Calculated properties

Y₆NiRu (Pmc2₁)
functional: DFT (r2SCAN)
saturation magnetisation μ_0M_s: 0.014 T
electron spin polarisation at εF: 1 %

CrTiSe₃ (P2₁/m)
functional: DFT (r2SCAN)
saturation magnetisation μ_0M_s: 0.45 T
electron spin polarisation at εF: 100 %

Sr₃Ca₂Ir (C2/c)
functional: r2SCAN+rVV10
saturation magnetisation μ_0M_s: 0.009 T
electron spin polarisation at εF: 7 %

La₄GaC (Cmc2₁)
functional: DFT (r2SCAN)
saturation magnetisation μ_0M_s: 0.015 T
electron spin polarisation at εF: 9 %

MgCr5S8 (I-4m2)
functional: DFT (r2SCAN)
saturation magnetisation μ_0M_s: 0.72 T

rock-salt EuS (Fm3̄m)
functional: r2SCAN+rVV10
saturation magnetisation μ_0M_s: 1.64 T
electron spin polarisation at εF: 82 %
measured: saturation magnetisation = 1.488 T (0 K)

Sr₆As₂NS (P2₁/c)
functional: r2SCAN+rVV10
saturation magnetisation μ_0M_s: 0.039 T
electron spin polarisation at εF: 92 %

Pb₂YbSbO₆ (C2/m)
functional: DFT (r2SCAN)
saturation magnetisation μ_0M_s: 0.083 T

Gd₃FeO₆ (Cmc2₁)
functional: r2SCAN+U
saturation magnetisation μ_0M_s: 0.75 T

Zr₂CoZn₁₆ (R3m)
functional: DFT (r2SCAN)
saturation magnetisation μ_0M_s: 0.064 T
electron spin polarisation at εF: -1 %

RbEuBr3 (I4/mcm)
functional: r2SCAN+rVV10
saturation magnetisation μ_0M_s: 0.43 T

La₈Pd₄O₂₁ (P6₃cm)
functional: DFT (r2SCAN)
saturation magnetisation μ_0M_s: 0.051 T
electron spin polarisation at εF: -90 %

La₁₂Si₅Bi (Immm)
functional: DFT (r2SCAN)
saturation magnetisation μ_0M_s: 0.073 T
electron spin polarisation at εF: 25 %

EuVO4 (I41/amd)
functional: DFT (r2SCAN)
saturation magnetisation μ_0M_s: 0.84 T

Sc₅InGa₃ (P6₃/mcm)
functional: DFT (r2SCAN)
saturation magnetisation μ_0M_s: 0.053 T
electron spin polarisation at εF: 27 %

Y₅Ga₂Sn (I4/mcm)
functional: DFT (r2SCAN)
saturation magnetisation μ_0M_s: 0.042 T
electron spin polarisation at εF: 19 %

Rb₆SiF₁₂ (R3̄)
functional: DFT (r2SCAN)
saturation magnetisation μ_0M_s: 0.059 T
electron spin polarisation at εF: -100 %

TiWCr2 (Fm-3m)
functional: DFT (r2SCAN)
saturation magnetisation μ_0M_s: 0.37 T
electron spin polarisation at εF: -74 %

Y₅Rh₂Au (I4/mcm)
functional: DFT (r2SCAN)
saturation magnetisation μ_0M_s: 0.021 T
electron spin polarisation at εF: -4 %

NiFe₂Se₄ (C2/m)
functional: DFT (r2SCAN)
saturation magnetisation μ_0M_s: 0.39 T
electron spin polarisation at εF: 31 %

Fe₂Co (Cmcm)
functional: DFT (r2SCAN)
saturation magnetisation μ_0M_s: 2.49 T
electron spin polarisation at εF: -24 %
measured: Fe2Co (phase not stated): saturation magnetisation = 2.43 T (298 K, saturation induction, approximate composition)

SrVOSe2 (C2/m)
functional: DFT (r2SCAN)
saturation magnetisation μ_0M_s: 0.13 T
electron spin polarisation at εF: 80 %

Y₂Ru₂Zn (Immm)
functional: DFT (r2SCAN)
saturation magnetisation μ_0M_s: 0.066 T
electron spin polarisation at εF: -5 %

Co₁₃Ga₃ (Amm2)
functional: DFT (r2SCAN)
saturation magnetisation μ_0M_s: 1.38 T
electron spin polarisation at εF: -35 %